compound & space group & theory & bulk modulus [GPa] \\
\hline
MgAl2SiN4 & I-42m & DFT (r2SCAN) & 202 \\